Computed values

| Crystal | System | Theory | Remark | (+1/0) charge transition level above the VBM at +2% biaxial strain in the (001) plane [eV] |
|---|---|---|---|---|
| hafnon (hafnium(IV) silicate) | substitutional lanthanum impurity at the hafnium site neighboring a hydrogen interstitial defect, minimum-energy configuration at every charge state | HSE06 | the supercell may bias an open shell's anisotropy; a charge isn't stable at this strain; not checked against measurements | 0.068 |